First-principles data

- MoTeSe on SnS2: r2SCAN+rVV10 with HSE06 band edges (remark: this method failed a lab check: barrier for holes) VBM of the bottom layer relative to the top layer -1.592 eV
- 1L-phosphorene/1L-MgPSe3: r2SCAN+rVV10 with HSE06 band edges (remark: this method failed a lab check: barrier for holes) VBM of the bottom layer relative to the top layer -1.211 eV